r2SCAN run on LaPd4Al3 [C2/m], (0001) plane strained biaxially by -2% finished: distance from La to its farthest first-shell neighbor = 3.147 Å, lattice strain Δd/d_0 of the (0001) planes = 2.165 %